Calculated properties

According to r2SCAN, an O atom (bonded to 2 Ga and 2 Zn; 2.69 Å from the defect) at an O vacancy holding two H (charge 0; as two H on metals; the missing O was bonded to 2 In, 1 Ga and 1 Zn; nearest metals Ga at 2.1 Å, In at 2.2 Å, Zn at 2.3 Å, In at 2.5 Å and Zn at 3.2 Å) in InGaZnO4 in the amorphous state (remark: such values missed their lab check; a learned potential made the glass) has an electric quadrupole coupling constant C_Q of the O-17 nucleus of 2.90 MHz and a ηQ of 0.45.